DFT results

* amorphous SiO2 surface carrying 4.1 × 10¹⁴ OH/cm², band of the Ru-C stretch of CH bonded to two C and Ru (the lower in wavenumber of 2 such; one mode per cell) at the reacting site before the step O-H* + O-Ru(EtCp)* → (O)2Ru* + EtCpH (earlier: Ru(EtCp)(dmpd) binds at O-H and loses dmpd as Hdmpd; dmpd = 2,4-dimethylpentadienyl), 1.5 nm² cell: rev-vdW-DF2 (remark: such values missed their lab check in r2SCAN+rVV10; one small patch, and a learned potential made the glass) harmonic frequency ω 426 cm-1